DFT results

compound; symmetry; system; method; result
Mg2MnI6; P-31m; 2D form, 1 monolayer; r2SCAN+rVV10; "average nearest-neighbor distance 2.909 Å; vertical height h between the lowest and highest atoms 3.332 Å; lattice parameter along the a axis 7.177 Å"
Ca2Bi3 (010) surface; C2/m; 9.0 Å thick layer; r2SCAN; "average nearest-neighbor distance 3.188 Å; slab thickness between the outermost nuclei 7.482 Å; shortest interatomic distance 3.155 Å"
VNi5 (100) surface; Cmmm; 3.5 Å thick layer; r2SCAN; "average nearest-neighbor distance 2.339 Å; slab thickness between the outermost nuclei 1.926 Å; shortest interatomic distance 2.321 Å"
W3Mo2Ge2Si8; C2/m; (001) surface, 11.4 Å film; r2SCAN; "average nearest-neighbor distance 2.540 Å; slab thickness between the outermost nuclei 9.239 Å; shortest interatomic distance 2.505 Å"